DFT-r2SCAN run on FeAsO4 [I41md] finished: net magnetic moment μ = 0.00 μB/atom
DFT-r2SCAN run on CoNi3Pt4 [P4/mmm] finished: net magnetic moment μ = 0.81 μB/atom
DFT-r2SCAN run on CrAl8 [R-3] finished: net magnetic moment μ = 0.00 μB/atom
r2SCAN+U run on MnVF6 [P42nm] finished: net magnetic moment μ = 0.00 μB/atom
DFT-r2SCAN run on Mn3Co4Si [Im-3m] finished: net magnetic moment μ = 1.63 μB/atom
DFT-r2SCAN run on Gd2Bi [P4/nmm] finished: net magnetic moment μ = 0.01 μB/atom
r2SCAN+rVV10 run on La2O2(CO3) [C2] finished: net magnetic moment μ = 0.00 μB/atom
DFT-r2SCAN run on Cs2CdO2 [Pbcn] finished: net magnetic moment μ = 0.00 μB/atom
DFT-r2SCAN run on La2FeGe6 [Amm2] finished: net magnetic moment μ = 0.00 μB/atom
DFT-r2SCAN run on TaVO4 [Cmmm] finished: net magnetic moment μ = 0.00 μB/atom
r2SCAN+rVV10 run on Cs2Ag3F6 [C2/m] (remark: the magnetic order is undecided) finished: net magnetic moment μ = 0.09 μB/atom
DFT-r2SCAN run on LiNbO3 [I4mm] finished: net magnetic moment μ = 0.00 μB/atom
DFT-r2SCAN run on HfZrOs4 [P-3m1] finished: net magnetic moment μ = 0.00 μB/atom
DFT-PBE run on InAlO3 [Pnma] finished: net magnetic moment μ = 0.00 μB/atom
DFT-r2SCAN run on BaSiH2 [Pnma] finished: net magnetic moment μ = 0.00 μB/atom
DFT-r2SCAN run on NbAuAl [Cmcm] finished: net magnetic moment μ = 0.00 μB/atom
DFT-r2SCAN run on Tl2TiF6 [P-3m1] finished: net magnetic moment μ = 0.00 μB/atom
DFT-r2SCAN run on La2AlO3N [P4/nmm] finished: net magnetic moment μ = 0.00 μB/atom
r2SCAN+rVV10 run on TiClF3 [I4/m] finished: net magnetic moment μ = 0.00 μB/atom
DFT-r2SCAN run on LiPd3 [Pm-3m] finished: net magnetic moment μ = 0.00 μB/atom
DFT-r2SCAN run on NaOs2O6 [P21/m] (remark: the magnetic order is undecided) finished: net magnetic moment μ = 0.00 μB/atom
DFT-PBE run on CsBiF6 [R-3m] finished: net magnetic moment μ = 0.00 μB/atom
r2SCAN+rVV10 run on FeOCl [I4/m] finished: net magnetic moment μ = 0.00 μB/atom
DFT-PBE run on Ta4Re3Cu [Im-3m] finished: net magnetic moment μ = 0.00 μB/atom